Within DD-r2SCANH, Na₂UF₈ in I4/mmm, no. 139 (+3.6% (001) biaxial strain) is found to have a computed bandgap energy of 8.41 eV.